[DD-RSH-CAM] ordered AlSb0.125As0.875 [F-43m, No. 216], Ba-on-Al substitution, ordered-alloy host, Wyckoff position 16e, coordinated by 4 As atoms (mean bond length 2.48 Å): Ba–As nearest-neighbour bond length for charge +1 = 2.93 Å, Ba dopant offset from the lattice site at q = +1 = 1.02 Å, Ba–As nearest-neighbour bond length for charge 0 = 2.95 Å, Ba dopant offset from the lattice site at q = 0 = 0.85 Å, Ba–As nearest-neighbour bond length for charge -1 = 2.99 Å, Ba dopant offset from the lattice site at q = -1 = 0.47 Å